Simulation summary

We ran r²SCAN with HSE06 band edges on Lu on top of BeTe(001) (remark: this method failed a lab check: a barrier's change between two contacts on one III–V crystal; this method failed a lab check: a barrier's change between two nitrides or other such compounds on Si or Ge) and found that its n-SBH is 0.90 eV and its p-SBH is 1.51 eV.